Simulation summary

PBEsol gives Al4AsSb3 [P-43m, no. 215] a formation energy of -0.2 eV per atom.
PET-OMat-S (machine-learned potential) predicts that the (001) surface of MnGe [P213] (7.0 Å film) has a surface energy of 1.2 J/m².
PBE0@PBE predicts that an In2AlP2Sb(010) slab [Imm2, no. 44] (thickness t = 10.6 Å) has an ionization energy of 5.3 eV.
PBEsol predicts that the (001) surface of rutile MoO2 [P42/mnm] (4.0 Å film) has a density of states within about 0.2 eV of the Fermi level of 0.289 states/eV per atom.
MACE-MPA-0+D3(BJ) (machine-learned potential) predicts that a neutral Y-on-In antisite in Y2InN3 [P-3m1] (24-atom cell, from the pure elements) has a formation energy of -4.0 eV.
LDA predicts that a CaBe2Ge2(100) slab [P4/nmm, no. 129] (thickness t = 5.9 Å) (remark: doubtful) has a density of states within about 0.2 eV of the Fermi level of 0.458 states/eV per atom.
PBEsol predicts that the (100) surface of ThCo2Si2 [I4/mmm] (6.0 Å film) has a magnetic moment of 0.0 μB per atom.
PBE+D3(BJ) predicts that a neutral In interstitial in In2GaAlO6 [P-6m2] (30-atom cell, from the pure elements) (remark: doubtful: it includes the strain energy of another functional's geometry) has a formation energy of 7.0 eV.
r²SCAN+D3(BJ) predicts that CsPbBr2Cl [P4/mmm, no. 123] (remark: doubtful: it includes the strain energy of another functional's geometry) has an energy of mixing from CsPbBr3 and CsPbCl3 in the Pm-3m structure of 1.105 meV/atom.
r²SCAN+D3(BJ) gives an atomically thin sheet of MoTe4Br [P-1, no. 2] (1-layer-thick film) an ionization energy of 5.3 eV.
PBEsol predicts that Ga substituting for Si (10-fold site) in CoNiSi4 [Pmmn] (1 in 16) has a lattice constant a of 3.789 Å, a lattice constant b of 5.359 Å, a lattice constant c of 7.549 Å, a mean distance from the doped site to its 10 nearest neighbours of 2.552 Å and a change in volume per atom of 1.017 %.
PBE+D3(BJ) predicts that MgAg2Al [Fm-3m] has a density of states within about 0.2 eV of the Fermi level of 0.214 states/eV per atom and a mean Fermi velocity of 13.01 10⁵ m/s.
PBEsol gives a FeCoNi(100) slab [I4mm, no. 107] (thickness t = 6.1 Å) a work function of 4.5 eV.
PBEsol predicts that Pb_In (site 1 of 2) in In2GaSb3 [P3m1, no. 156] (1 out of 8) has a lattice constant a of 4.537 Å, a lattice constant c of 11.17 Å, a mean distance from the doped site to its 4 nearest neighbours of 2.932 Å and a change in volume per atom of 1.724 %.
r²SCAN gives neutral Li_i in SiO2 [P1, no. 1] (silicon-rich, 24 atoms/cell) (remark: doubtful: it includes the strain energy of another functional's geometry) a formation energy of 1.3 eV.
PBE predicts that a sheet of In2TeS (remark: doubtful: it includes the strain energy of another functional's geometry) has an energy of mixing from InTe and InS as such sheets of 10.32 meV/atom.
r²SCAN+rVV10 predicts that TiNi2AuZn2 [P4mm, no. 99] (remark: doubtful: it includes the strain energy of another functional's geometry) has a formation energy of -0.3 eV per atom.
PBEsol predicts that a CaN2(100) slab [I4/mmm, no. 139] (thickness t = 7.1 Å) has a density of states within about 0.2 eV of the Fermi level of 0.400 states/eV per atom.
PBE gives a TaWC(11-20) slab [P3m1, no. 156] (thickness t = 6.1 Å) a work function of 4.0 eV.
PBE+D3(BJ) gives Se_Cl in hydrophilite (CaCl2) (1 out of 16) (remark: doubtful: it includes the strain energy of another functional's geometry) a substitution energy of 3.1 eV.
PBE0@PBE predicts that an atomically thin sheet of InS [P6_3/mmc, no. 194] (3-layer) has a computed smallest direct gap of 2.579 eV. As measured, bulk InS (β, orthorhombic) has a smallest direct gap of 2.58 eV.
PBEsol gives a sheet of ZrSe3 an electron affinity of 4.9 eV.
HSE06 gives BaPbHf2O6 [I4mm, no. 107] a computed band gap of 4.9 eV.
PBEsol+D3 predicts that the (110) surface of B2 MgAg [Pm-3m] (9.3 Å film) has a density of states within about 0.2 eV of the Fermi level of 0.319 states/eV per atom.